Simulation summary

Ga in place of one Si atom 1.5 Å below the Si-terminated CoSi2(111) surface
functional: BEEF-vdW on rescaled rev-vdW-DF2 geometries
remark: the same calculation in rev-vdW-DF2 missed its lab check on pure metals; the thin clean slab is slightly more stable with its upper planes slid
energy change on replacing one silicon atom with gallium drawn from gaseous GaH₃ less 3/2 H₂, the removed atom going to solid silicon: -0.62 eV
energy of the impurity at this site relative to the same kind of site 6.1 Å deep (negative means more stable here): 0.07 eV

a-InGaZnO₄ at a low density of 4.75 g/cm³, H atom (of a hydroxyl; nearest O at 0.990 and 1.81 Å; its O has Ga at 1.94 Å (which has 4 O), Zn at 2.07 Å (4 O), Zn at 2.44 Å (5 O)) at interstitial H (charge -1; as a hydroxyl; nearest metals Ga at 2.4 Å, Ga at 2.5 Å, Zn at 2.5 Å, Zn at 3.2 Å and In at 3.4 Å)
functional: r²SCAN
remark: such values missed their lab check, which had only other elements; a learned potential made the glass; metals trap two of the electrons, and in HSE06 such forms are almost never as stable as charge +1; includes a lasting rearrangement of the glass
C_Q(²H): 0.223 MHz
EFG asymmetry parameter η: 0.04